Fe₃SiTe₂ [No. 194]
functional: HSE06
remark: doubtful: it includes the strain energy of another functional's geometry
formation enthalpy: -0.10 eV atom⁻¹

Ru₃CoNi₂Pt₂ [No. 107]
functional: PBEsol
V/N: 12.7 Å3/atom

Ca2Co3Au [R-3m]
functional: LDA
net spin moment: 0.55 μB/atom

AuPd₄Fe [No. 47], up-up-down-down spin configuration
functional: mBEEF
theoretical band gap: 0.00 eV

MoNb₃Hf₂C₄ [No. 156]
functional: rMS-RPBEl
remark: doubtful: the average over energy may be far from the value at the Fermi level itself, and can even change the other way
D(E) averaged from about 0.2 eV below to about 0.2 eV above EF: 0.709 states/eV per atom

VBiSe₄ [No. 52]
functional: HSE06
theoretical band gap: 0.00 eV

MgLiSeH [No. 166]
functional: TASK
harmonic mean of the directional hole effective masses: 0.859 mₑ

AlGaIn₄As₆ [No. 8], +0.8% isotropic strain within the (001) plane
functional: r2SCAN
a: 18.55 Å
b-axis lattice constant: 4.245 Å
c lattice constant: 8.386 Å
ρ: 5.196 g cm⁻³
average nearest-neighbour interatomic distance: 2.565 Å
shortest In–neighbor distance in the first coordination shell: 2.626 Å